| Compound | Symmetry | System | Functional | Remark | Result |
|---|---|---|---|---|---|
| Rh (rhodium) | Fm-3m | [001] step on the (110) surface, no reconstruction, monolayer-high, from the (320) vicinal surface with 6.7 Å wide terraces | r²SCAN+rVV10 on rescaled PBEsol geometries | this method missed its lab check; run without spin, though a magnetic state lies lower | step energy per repeat unit along the edge 292 meV; formation energy per unit length of step edge 76.9 meV/Å |
| H diffusion into the Co/Si-terminated CoSi(100) surface | - | 1.3 H atoms/nm², from the lowest-energy site within 2.15 Å below the surface to the lowest-energy site at a depth of 2.15–4.3 Å | r²SCAN+rVV10 on rescaled rev-vdW-DF2 geometries | not checked against measurements; the slab may have a lower magnetic state; not the effective barrier, as the route passes a lower minimum that would trap the atom | energy of the saddle point relative to the starting site, without zero-point energy 0.52 eV |